First-principles data

Task: estimate the PBEsol+SOC result for Dy2Pd2Cd [P4/mbm, no. 127].
Answer: density of states within about 0.2 eV of the Fermi level 3.256 states/eV per atom, largest spin moment on one atom 4.530 μB and largest orbital moment on one atom, in size 3.268 μB

Task: estimate the TPSS result for CoRhAs2P2 [Pc] (remark: doubtful: it includes the strain energy of another functional's geometry).
Answer: energy of mixing from RhAsP and CoAsP in the P21/c structure 22.56 meV/atom

Q: What does LDA give for a neutral vacant Zn site in ZnInGeN3 [P21, no. 4] (36-atom supercell)?
A: The net spin moment of the cell is 2 μB and the largest spin moment on one atom is 0.714 μB.

Task: estimate the rVV10 result for a neutral vacant H site (site 3 of 3) in NaH3O2 [Pbca, no. 61] (48-atom supercell).
Answer: net spin moment of the cell 1 μB

Q: What does MVS give for YSc6InN8 [R3m, no. 160]?
A: The calculated widest gap near the Fermi level is 0.702 eV and the calculated gap between filled and empty levels is 0.702 eV.

Q: What does r²SCAN+SOC give for a (100)-oriented TiNbSb surface [P4/nmm, no. 129] (8.8 Å thick layer)?
A: The surface energy is 1.79 J/m2.

Q: What does PET-OMat-S (machine-learned potential) give for TiNi2Al5 [I4/mmm, no. 139]?
A: The lowest optical phonon at the zone centre (negative if imaginary) is 159.5 cm⁻¹.

Q: What does HSE06+D3(BJ) give for Cl substituting for Se (site 3 of 6) in In5Ga3Te2Se6 [P1] (1 in 12)?
A: The calculated widest gap near the Fermi level is 1.114 eV and the calculated gap between filled and empty levels is 0.000 eV.

Task: estimate the GGA-PBEsol result for a neutral N vacancy (site 3 of 7) in Ga6AlN7 [Cm] (28-atom cell) (remark: doubtful).
Answer: net spin moment of the cell 0.068 μB and largest spin moment on one atom 0.004 μB

Task: estimate the GGA-PBEsol result for a (100)-oriented UOS surface [P4/nmm, no. 129] (7.5 Å thick layer) (remark: doubtful).
Answer: work function 3.90 eV

Task: estimate the r²SCAN result for FrCrSe2 [R-3m, no. 166].
Answer: magnetic moment 0.75 μB/atom

Task: estimate the GGA-PBEsol result for Cu2SiS3 [Imm2, no. 44].
Answer: formation energy -0.49 eV/atom